[r2SCAN+rVV10] YNi2Ga2 intermetallic (I4/mmm, tetragonal) (remark: the magnetic order is undecided): largest local moment = 0.35 μ_B, magnetisation μ0M = 0.00 T, magnitude of the spin polarization at the Fermi level = 0.00 %, energy of the lowest non-ferromagnetic order relative to the ferromagnetic state = -3 meV per magnetic atom
[Boltzmann equation in r2SCAN] LaPN2 (C2/c, monoclinic): off-diagonal fraction κOD/κL at 300 K (BTE, r2SCAN) = 3.60 %, max/min LTC anisotropy at 300 K (DFT-r2SCAN + BTE) = 1.50, worst-direction phonon thermal conductivity kph at 300 K (Boltzmann transport, r2SCAN) = 4.14 W/(m·K), ⟨Γ/ω⟩ (phonon BTE, r2SCAN, 300 K) = 2.37 %, BTE-calculated mean phonon thermal conductivity κph at 300 K using the r²SCAN functional = 4.85 W/(m·K)
[r²SCAN] TaMo3 intermetallic (Pm-3n, cubic), (310) surface: specific surface energy = 2.96 J m-2
[r2SCAN+U, Reuss's bound at 300 K] barium thulium nickel oxide BaTm2NiO5 (Immm, orthorhombic): Reuss-averaged bulk modulus at 300 K from r2SCAN with a Hubbard U correction = 146.9 GPa
[Ziman's formula (on r2SCAN's electron-phonon coupling, with PBEsol's spin-orbit correction)] Hf4BN3 (Pm-3m, cubic): temperature coefficient of the phonon-limited resistivity at 300 K (r2SCAN, with any spin-orbit correction) = 0.424 % per K
[HSE06] CuAu-ordered Ga2AsP: formation energy = -0.48 eV/atom
[r²SCAN] Ca3Ni4Ga4 intermetallic (I-43m, cubic): formation energy = -0.51 eV/atom
[r²SCAN] In2TeO6 (P321, trigonal): hydrostatic piezoelectric strain constant = 0.0 pC/N, maximum shear piezoelectric coefficient = 2.5 pC/N, highest piezoelectric coupling k² for thickness-shear vibration = 0.4 %
[r2SCAN+rVV10] CeMgSbN (P4/nmm): formation energy = -1.14 eV/atom
[ensemble Monte Carlo (on r2SCAN's valleys corrected by HSE06)] copper magnesium gallium telluride CuMg2GaTe4 (I-42m, tetragonal): electron drift velocity reduction from E_peak to 2E_peak = 16 %, peak electron drift velocity = 0.81 10⁷ cm/s, field required for 90% of maximum electron velocity = 36 kV/cm, Monte Carlo electron mobility along the field = 310 cm²/(V s), mean electron energy ⟨E⟩ (F = 20 kV/cm) = 0.057 eV, mean electron velocity over the first 50 nm of travel (E = 20 kV/cm) = 0.46 10⁷ cm/s
[r2SCAN+rVV10] barium bismuth niobium oxide Ba2BiNbO6 (R-3, rhombohedral), (11-20) surface: VBM depth below vacuum = 5.77 eV
[spin-polarised G₀W₀@r2SCAN (with PBEsol+U's spin-orbit coupling added)] orthorhombic MnNaO2, start: r²SCAN: G0W0 quasiparticle band gap including spin-orbit coupling (r2SCAN starting point) = 3.15 eV, energy separation between spin-up and spin-down conduction band minima from single-shot GW on r2SCAN with SOC = 0.00 eV, E(lowest empty d) − E_CBM (G₀W₀/r²SCAN + SOC) = 0.00 eV
[r²SCAN] L21 InTiNi2 (311), no spin: specific surface energy = 1.98 J m-2
[r2SCAN+U] radium platinum sulfide RaPtS2 (Cmcm, orthorhombic): cell volume per atom = 27.5 Å³/atom
[PBE0, of the electrons alone, at long wavelengths] zirconium oxide ZrO2 (Pca2_1, orthorhombic): optical birefringence = 0.061, refractive index = 2.159 [expt.: ZrO2 (baddeleyite, P21/c): size of the birefringence 0.07 (single crystal, at 589 nm); ZrO2 (phase not stated): refractive index 2.2 (at 633 nm)]
[r2SCAN+rVV10] copper mercury indium selenide CuHg2InSe4 (Cm, monoclinic): formation energy = -0.36 eV/atom
[r²SCAN] BaZn2Ge2 (I4/mmm), (114) surface: WF = 3.47 eV
[r²SCAN] TbZnAl intermetallic (P6_3/mmc, hexagonal), (10-13) surface: specific surface energy = 1.27 J m-2
[BSE on r2SCAN] NaCl·H2O (Pmma, orthorhombic): linear dichroism in Cl K-edge XAS = 0.15 Mb, energy of the first Cl K-edge peak below the conduction band minimum (BSE) = -1.3 eV
[Boltzmann equation in r2SCAN+rVV10] Ba3BO3As (P6_3/mmc, hexagonal): off-diagonal fraction κOD/κL at 300 K (BTE, r2SCAN) = 6.83 %, max/min LTC anisotropy at 300 K (DFT-r2SCAN + BTE) = 1.37, worst-direction phonon thermal conductivity kph at 300 K (Boltzmann transport, r2SCAN) = 1.53 W/(m·K), ⟨Γ/ω⟩ (phonon BTE, r2SCAN, 300 K) = 3.15 %, average lattice thermal conductivity at 300 K (r2SCAN+rVV10) = 1.91 W/(m·K)
[full matrix elements in PBEsol, on HSE06's bands] zinc beryllium telluride ZnBe2Te3 (Cc, monoclinic): μh from full matrix elements = 260 cm²/(V s)
[phonons alone in r2SCAN, at 300 K] La2Rh4Ga3 (Cmce): r2SCAN electron mean free path at 300 K = 4.0 nm
[HSE06] Ba3MgTa2O9 (P-3m1) (remark: without LO-TO splitting): ω_max(Γ) = 826 cm^-1
[r²SCAN] sodium holmium selenide NaHoSe2 (R-3m, rhombohedral): calculated density = 5.69 g cm⁻³, E_compound − E_competing phases = -147 meV atom⁻¹